Calculated properties

monoclinic Ti13Mn5Cu6O4 in No. 12 by r2SCAN => shear modulus μ 91 GPa, Young's modulus 226 GPa
monoclinic Fe2ScO2F5 in No. 14 by r2SCAN+U => shear modulus μ 35 GPa, Young's modulus 92 GPa
NiS in P63/mmc by r2SCAN => shear modulus μ 60 GPa, Young's modulus 152 GPa
orthorhombic SrBr2Cl4 in No. 64 by r2SCAN+rVV10 => shear modulus μ 8 GPa, Young's modulus 22 GPa
FeCo2Pd in P4/mmm by r2SCAN => shear modulus μ 91 GPa, Young's modulus 235 GPa
hexagonal ReMnC in No. 186 by r2SCAN => shear modulus μ 220 GPa, Young's modulus 498 GPa
MoO2Cl in Cm by r2SCAN+rVV10 => shear modulus μ 26 GPa, Young's modulus 66 GPa
MgV2S3 in P63/mmc by r2SCAN => shear modulus μ 61 GPa, Young's modulus 151 GPa
tetragonal Fe4CoPd3Al8 in No. 139 by r2SCAN+rVV10 => shear modulus μ 87 GPa, Young's modulus 219 GPa
cubic Ti2O3 in No. 206 by r2SCAN => shear modulus μ 64 GPa, Young's modulus 173 GPa [measured: Ti2O3 (α-Al2O3 type, R-3c): shear modulus 93.92 GPa (300 K, Hill average of single-crystal constants, ultrasonic pulse)]
tetragonal Li2B4O7 in No. 110 by r2SCAN => shear modulus μ 46 GPa, Young's modulus 100 GPa
LaVO3 in Pnma by r2SCAN+U => shear modulus μ 87 GPa, Young's modulus 224 GPa
hexagonal BaMn3RuF11 in No. 173 by r2SCAN => shear modulus μ 17 GPa, Young's modulus 48 GPa
rhombohedral Sc2Te3 in No. 167 by r2SCAN+rVV10 => shear modulus μ 27 GPa, Young's modulus 69 GPa
Co4NiIr5 in Amm2 by r2SCAN => shear modulus μ 143 GPa, Young's modulus 369 GPa
orthorhombic Mg3VO4 in No. 35 by r2SCAN => shear modulus μ 125 GPa, Young's modulus 302 GPa